First-principles data

## NiB(010) [Cmcm]/ScPdSb(100) [F-43m]
r2SCAN+rVV10 results
remark: this method failed a lab check: work of separation
work per unit area to separate the interface into two free surfaces: 2.04 J/m^2

## Nb5N6(0001) [P6_3/mcm]/AuZn(111) [Pm-3m]
r2SCAN+rVV10 results
work per unit area to separate the interface into two free surfaces: 2.16 J/m^2
d_min (film–substrate): 2.54 Å
contact potential difference V_CPD: -1.08 eV

## Rh(110) [Fm-3m]/B6P(01-12) [R-3m]
r2SCAN+rVV10 results
remark: this method failed a lab check: work of separation
work per unit area to separate the interface into two free surfaces: 3.86 J/m^2

## MgSc2S4(100) [Fd-3m]/MgSb2O6(001) [P4_2/mnm]
r2SCAN+rVV10 results
work per unit area to separate the interface into two free surfaces: 1.81 J/m^2
d_min (film–substrate): 1.65 Å
interface dipole potential step ΔV: 0.746 eV

## BaMoO3(110) [Pm-3m]/LaScO3(100) [Pnma]
r2SCAN+rVV10 results
remark: this method failed a lab check: work of separation
work per unit area to separate the interface into two free surfaces: 2.96 J/m^2

## Pm-3m MgAg(100) on Fm-3m Cu(100), fit 3
r2SCAN+rVV10 results
work per unit area to separate the interface into two free surfaces: 2.41 J/m^2
d_min (film–substrate): 2.44 Å
contact potential difference V_CPD: -0.504 eV

## P6322 Ni3N(10-11) on Fmmm Rb2P3(111)
r2SCAN+rVV10 results
remark: this method failed a lab check: work of separation
work per unit area to separate the interface into two free surfaces: 1.91 J/m^2

## RuAl2(101) [Fddd]/Al2O3(0001) [R-3c], lattice match 2
r2SCAN+rVV10 results
work per unit area to separate the interface into two free surfaces: 1.57 J/m^2
d_min (film–substrate): 1.94 Å
interface dipole potential step ΔV: 1.10 eV

## Sn(100) [I4_1/amd]/Ru2B3(10-10) [P6_3/mmc]
r2SCAN+rVV10 results
work per unit area to separate the interface into two free surfaces: 2.16 J/m^2
d_min (film–substrate): 2.43 Å
contact potential difference V_CPD: -0.973 eV

## Ti3O(0001) [P-31c]/LaN(100) [Fm-3m]
r2SCAN+rVV10 results
remark: this method failed a lab check: work of separation
work per unit area to separate the interface into two free surfaces: 2.46 J/m^2

## Fm-3m Co(100) on I41/amd TiO2(112)
r2SCAN+rVV10 results
remark: this method failed a lab check: work of separation
work per unit area to separate the interface into two free surfaces: 1.23 J/m^2

## CaSnO3(010) [Pnma]/InP(110) [F-43m]
r2SCAN+rVV10 results
work per unit area to separate the interface into two free surfaces: 1.12 J/m^2
d_min (film–substrate): 1.63 Å
interface dipole potential step ΔV: -0.201 eV